Calculated properties

Task: estimate the r2SCAN+rVV10 result for ordered MoS0.25Te1.75 [P3m1] (ε = -3% along [0001], all other strain components zero).
Answer: energy difference ΔE with respect to the unstrained lattice 3.771 meV/atom and axial stress under uniaxial loading (tensile positive) -1.788 GPa

Q: What does GGA-PBEsol give for Cu2SrO2 [I41/amd] (uniaxially strained by -0.8% along [110])?
A: The energy difference ΔE with respect to the unstrained lattice is 0.171 meV/atom and the axial stress under uniaxial loading (tensile positive) is -0.482 GPa.

Q: What does PET-OMat-S (machine-learned potential) give for tungsten trioxide [P21/c] ([001], [010] shear strain component = +2.4%) (remark: doubtful)?
A: The energy difference ΔE with respect to the unstrained lattice is 2.082 meV/atom and the τ is 1.655 GPa.

Q: What does r²SCAN give for Sc2AlN3 [P-3m1] (-1.5% biaxial strain in the (0001) plane, other dimensions held)?
A: The energy difference ΔE with respect to the unstrained lattice is 9.279 meV/atom and the average of the two in-plane principal stresses (tension taken as positive) is -9.406 GPa.

Task: estimate the GGA-PBEsol result for ordered MgS0.5Se0.5 [R-3m] (under biaxial strain of +1% in the (0001) plane, other dimensions fixed).
Answer: energy difference ΔE with respect to the unstrained lattice 1.954 meV/atom and average of the two in-plane principal stresses (tension taken as positive) 1.679 GPa

Q: What does PET-OMat-S (machine-learned potential) give for Ga3P2As [I-4m2] (under biaxial strain of -3% in the (001) plane, other dimensions fixed)?
A: The energy difference ΔE with respect to the unstrained lattice is 21.25 meV/atom and the average of the two in-plane principal stresses (tension taken as positive) is -5.531 GPa.

Q: What does GGA-PBEsol give for BiCa2K2As [P4mm] (ε_biax = -0.75% in the (001) plane)?
A: The energy difference ΔE with respect to the unstrained lattice is 0.432 meV/atom and the average of the two in-plane principal stresses (tension taken as positive) is -0.257 GPa.

Task: estimate the TPSS result for beta-cristobalite silica [I-42d] ([110], [001] shear strain component = +1.5%).
Answer: energy difference ΔE with respect to the unstrained lattice 0.298 meV/atom and τ 0.438 GPa